In4AgNi7 (space group Imm2) by MACE-MPA-0 (machine-learned potential) (remark: without LO-TO splitting) -> highest Γ-point phonon frequency 266 1/cm
NiPt6Fe (space group P4/mmm) by SCAN+rVV10 -> density of states within about 0.2 eV of the Fermi energy 0.809 states/eV per atom, maximum site-projected spin moment 3.497 μ_B
C18H8B2N4O4 (space group P-1), under 1 GPa pressure by HSEsol (remark: doubtful) -> hole eff. mass (directional harmonic avg.) 0.976 m₀
NaHCl2 (space group Pnnm), uniaxial strain ε = +4.5% along [010] by SevenNet-l3i5 (machine-learned potential) -> volume 22 Å3/atom
LiNbIrAl (space group F-43m) by MVS -> hole eff. mass (directional harmonic avg.) 0.252 m₀
CdK2SiTe4 (space group I-42m), biaxially strained by +1% in the (110) plane by HSE -> lattice parameter along the a axis 8.686 Å, cell parameter along the c axis 7.314 Å, crystallographic density Dx 4.388 g/cc, mean NN distance 2.848 Å, d_min(Cd–first shell) 2.881 Å, longest Cd bond length in the first coordination shell 2.884 Å
C10H8I2N2Ni (space group C2/c) by r²SCAN+rVV10 (remark: doubtful) -> electron band mass 3.19 m₀
Au4Ti (space group I4/m) by GGA-PBEsol (remark: doubtful: the average over energy may be far from the value at the Fermi level itself, and can even change the other way) -> density of states within about 0.2 eV of the Fermi energy 0.685 states/eV per atom
Pt5CrP (space group P4/mmm) by DFT-LDA -> formation energy per atom -0.3 eV per atom
r-boron nitride by DFT-LDA -> electron band mass 0.50 m₀
ScHTeSe (space group Cmc21) by r²SCAN+rVV10 -> electron band mass 0.67 m₀
SnSc8Ge3N2 (space group Amm2) by r²SCAN -> volume 19 Å3/atom
CoInSn (space group F-43m) by r²SCAN -> crystallographic density Dx 8.404 g/cc, mean NN distance 2.657 Å, lattice parameter along the a axis 6.137 Å, average Co-site bond length (8 nearest neighbors) 2.657 Å
MoRbBr6 (space group R-3m) by MACE-MPA-0 (machine-learned potential) -> volume 36 Å3/atom
carbon dioxide (space group Pbcn), biaxially strained by -1.5% in the (100) plane by HSE06+D3 -> longest C bond length in the first coordination shell 1.162 Å
Sc2VAsO8 (space group I-4), +2% uniaxial strain along [001], other dimensions held by r²SCAN -> strain-induced change in total energy 2.523 meV/atom, uniaxial stress σ (positive in tension) 4.337 GPa